DFT results

| crystal | symmetry | system | method | remark | energy of formation [eV] |
|---|---|---|---|---|---|
| orthorhombic Ga3PAs2 | C2221 | neutral phosphorus-on-arsenic antisite defect (site 2 of 2), 24-atom cell, from the pure elements | HSE06 | doubtful: it includes the strain energy of another functional's geometry | -0.1 |
| Zr2ZnN | P63/mmc | neutral Zn vacancy, 32-atom cell, from the pure elements | r²SCAN | - | 2.2 |
| tetragonal MgTiPdIn | P4mm | neutral titanium-on-indium antisite defect, 32-atom cell, from the pure elements | r2SCAN+SOC | doubtful: it includes the strain energy of another functional's geometry | 0.3 |
| monoclinic ScInGaN3 | C2/m | neutral vacancy on the scandium sublattice, 24-atom cell, from the pure elements | r²SCAN | - | 9.1 |
| orthorhombic MnFe5Co6 | Immm | neutral manganese-on-cobalt antisite defect (next to 6 Fe and 2 Mn), 24-atom cell, from the pure elements | r²SCAN | - | 1.2 |
| V4ZnC2S | P-6m2 | neutral Zn-on-C antisite, 32-atom cell, from the pure elements | r2SCAN+rVV10 | - | 5.0 |
| Y2MnNiO6 | C2/m | neutral H interstitial, 40-atom cell, from the pure elements | r2SCAN+rVV10 | - | 3.2 |
| L12 Ni3Sn | Pm-3m | neutral Sn-on-Ni antisite, 32-atom cell, Sn-rich | PET-OMat-S (machine-learned potential) | - | 1.3 |
| Ti2SiAsTe2 | - | neutral vacancy on the silicon sublattice in a sheet, 24-atom cell, from the pure elements | BEEF-vdW | doubtful: it includes the strain energy of another functional's geometry | 0.5 |
| tetragonal Nb4CoAs | P4/mcc | neutral cobalt-on-niobium antisite defect, 24-atom cell, from the pure elements | PET-OMat-S (machine-learned potential) | - | 1.2 |
| orthorhombic TiMo3S6Se2 | Pmm2 | neutral vacancy on the sulfur sublattice (next to 2 Mo and 1 Ti), 24-atom cell, from the pure elements | r²SCAN | doubtful: it includes the strain energy of another functional's geometry | 2.3 |
| triclinic ordered Sn0.5Si2.5Ge2C | P1 | neutral vacancy on the silicon sublattice (site 4 of 5), 24-atom cell, from the pure elements | HSE06 | doubtful: it includes the strain energy of another functional's geometry | -0.3 |
| rhombohedral Ti2Mo2C3 | R-3m | neutral vacancy on the molybdenum sublattice, 28-atom cell, from the pure elements | r2SCAN+D3(BJ)-ATM | - | 4.3 |
| triclinic KZnB3O6 | P-1 | neutral vacancy on the oxygen sublattice (site 4 of 6), 44-atom cell, from the pure elements | LDA | doubtful: it includes the strain energy of another functional's geometry | 6.4 |
| rhombohedral HfZrCS | R3m | neutral vacancy on the hafnium sublattice, 28-atom cell, from the pure elements | r²SCAN | - | 5.0 |
| monoclinic Mg3Cd3S4Te2 | Pm | neutral vacancy on the tellurium sublattice (site 1 of 2), 48-atom cell, from the pure elements | r2SCAN+D4+SOC | doubtful: it includes the strain energy of another functional's geometry | 2.4 |
| ordered Zr0.25Ti0.75Te2 | - | neutral vacancy on the titanium sublattice in a sheet, 36-atom cell, from the pure elements | HSE06 | doubtful: it includes the strain energy of another functional's geometry | 4.7 |
| LiAgCl2 | I-42d | neutral Li vacancy, 32-atom cell, from the pure elements | r²SCAN | - | 4.4 |
| hexagonal TaW2MoSe8 | P-6m2 | neutral molybdenum-on-tungsten antisite defect, 36-atom cell, from the pure elements | r2SCAN+rVV10 | - | -0.4 |
| In3As2Sb | P-3m1 | neutral In-on-As antisite, 24-atom cell, from the pure elements | HSE06 | doubtful: it includes the strain energy of another functional's geometry | 0.8 |
| ordered Hf0.25Zr0.5Ti0.25S2 | - | neutral vacancy on the sulfur sublattice (site 8 of 8) in a sheet, 36-atom cell, from the pure elements | PET-OMat-S (machine-learned potential) | - | 2.2 |
| trigonal In2GaTe3 | P-3m1 | neutral vacancy on the indium sublattice, 24-atom cell, from the pure elements | LAK | doubtful: it includes the strain energy of another functional's geometry | -0.1 |
| hexagonal ordered ZrPtGa0.5Al0.5 | P-6m2 | neutral vacancy on the aluminum sublattice, 36-atom cell, from the pure elements | TM | doubtful: it includes the strain energy of another functional's geometry | 2.7 |
| monoclinic ordered In0.5GaAl0.5S3 | C2/c | neutral indium-on-aluminum antisite defect, 40-atom cell, from the pure elements | vdW-DF | doubtful: it includes the strain energy of another functional's geometry | 2.0 |